Computed values

CCSD(T)//ωB97X-D3(BJ) predicts that gas-phase SiOF2 fragmenting into SiOF and atomic fluorine (remark: not checked against measurements) has a bond dissociation energy at 0 K of 6.23 eV. ωB97M-V//ωB97X-D3(BJ) gives the gas-phase dissociation InEt2(hmds) → InEt(hmds) + C2H5 (hmds: bis(trimethylsilyl)amido) (remark: not checked against measurements) a bond dissociation energy at 0 K of 2.51 eV. r2SCAN-D4//ωB97X-D3(BJ) gives the gas-phase dissociation BH3(NMe3) → BH2(NMe3) + H (remark: not checked against measurements) a bond dissociation energy at 0 K of 4.11 eV. r2SCAN-D4//ωB97X-D3(BJ) gives the gas-phase dissociation EtCOMe → CH3CHC(O)CH3 + H (parent molecule: 2-butanone) (remark: not checked against measurements) a bond dissociation energy at 0 K of 3.58 eV. ωB97M-V//ωB97X-D3(BJ) predicts that gas-phase CF3CHFCHF2 fragmentation yielding CHF2CHF and CF3 (parent molecule: 1,1,1,2,3,3-hexafluoropropane) (remark: not checked against measurements) has a bond dissociation energy at 0 K of 4.07 eV. PBE0-D3(BJ)//ωB97X-D3(BJ) gives gas-phase BH3(CO) fragmentation yielding BH3 and CO (remark: not checked against measurements) a bond dissociation energy at 0 K of 1.42 eV. ωB97M-V//ωB97X-D3(BJ) gives the gas-phase dissociation InMeF(dmp) → InMe(dmp) + F (dmp: 3-dimethylaminopropyl) (remark: not checked against measurements) a bond dissociation energy at 0 K of 5.48 eV. B2GP-PLYP-D3(BJ)//ωB97X-D3(BJ) predicts that gas-phase Co(CO)(NO)(PH3) fragmentation yielding Co(NO)(PH3) and CO (remark: not checked against measurements) has a bond dissociation energy at 0 K of 1.63 eV. r2SCAN-D4//ωB97X-D3(BJ) predicts that the gas-phase dissociation AgCl(CNMe) → AgCl + CNMe (CNMe: methyl isocyanide) (remark: not checked against measurements) has a bond dissociation energy at 0 K of 1.87 eV. CCSD(T)//ωB97X-D3(BJ) predicts that the gas-phase dissociation InMe2(NSi2H6) → InMe2 + NSi2H6 (remark: not checked against measurements) has a bond dissociation energy at 0 K of 3.83 eV. CCSD(T)//ωB97X-D3(BJ) gives the gas-phase dissociation GeEtCl → GeCl + C2H5 (remark: not checked against measurements) a bond dissociation energy at 0 K of 2.57 eV. B2GP-PLYP-D3(BJ)//ωB97X-D3(BJ) gives the gas-phase dissociation HfCp2F2 → HfCpF2 + Cp (remark: not checked against measurements) a bond dissociation energy at 0 K of 4.15 eV. B2GP-PLYP-D3(BJ)//ωB97X-D3(BJ) predicts that the gas-phase dissociation TaCl3(OiPr) → TaCl3 + OiPr (remark: not checked against measurements; a ground state's spin is unsure) has a bond dissociation energy at 0 K of 4.80 eV. r2SCAN-D4//ωB97X-D3(BJ) predicts that the gas-phase dissociation Ge(O)Me2 → GeMe2 + O (remark: not checked against measurements; a structure keeps a stray imaginary mode) has a bond dissociation energy at 0 K of 4.93 eV. B2GP-PLYP-D3(BJ)//ωB97X-D3(BJ) predicts that the gas-phase dissociation GaH2(NEtMe) → GaH(NEtMe) + H (remark: not checked against measurements) has a bond dissociation energy at 0 K of 3.41 eV. B2GP-PLYP-D3(BJ)//ωB97X-D3(BJ) predicts that the gas-phase dissociation CuCp(N2) → CuCp + N2 (remark: not checked against measurements) has a bond dissociation energy at 0 K of 1.21 eV.